At the ωB97X-D3(BJ) level, gaseous Al(vinyl)3 (name: trivinylaluminium) shows a Al-C distance (center to ligand) of 1.941 Å and a C-Al-C angle of 120 degrees.